compound	symmetry	case	functional	remark	top optical phonon [cm⁻¹]	measured
CuIn4Sb4S	R3m	-	PET-OMat-S (machine-learned potential)	without LO-TO splitting	287	-
FeNb2O6	P4_2/mnm	-	GGA-PBEsol	without LO-TO splitting	786	-
C2H12F6N6Ti	C2/m	-	SevenNet-0+D3(BJ) (machine-learned potential)	without LO-TO splitting	3456	-
BeO	P42/mnm	+0.5% biaxial strain in the (001) plane	GGA-PBEsol	without LO-TO splitting	964	unstrained BeO (bromellite, P63mc): highest zone-centre phonon = 1097 cm⁻¹ (Raman)